Simulation summary

Task: estimate the r2SCAN+rVV10 result for MnSe2 in No. 164 (FM configuration).
Answer: net spin moment 1.0 Bohr magnetons per atom
In experiments on MnSe2 (P-3m1), the saturation moment per atom is 1.3 μB (monolayer, film, approximate, MBE-grown on GaSe-seeded GaAs).